First-principles data

At the DFT-HSE06 level, Cs2AgCoCl6 (space group #164) shows a calculated band gap of 2.39 eV.